Simulation summary

Q: What does LDA give for Hf1 Mo1 O6 Zr1 (#8)?
A: The maximum local spin moment is 1.538 μ_B.

Q: What does HSE03 give for Au4 Mn1 Te4 (#121)?
A: The maximum local spin moment is 4.394 μ_B.

Task: estimate the TM result for Cd1 F6 Ir1 (#148).
Answer: maximum local spin moment 0.726 μ_B

Q: What does PBEsol0 give for RuAgF6 (R-3) (+1.2% uniaxial strain along [0001])?
A: The maximum local spin moment is 2.254 μ_B.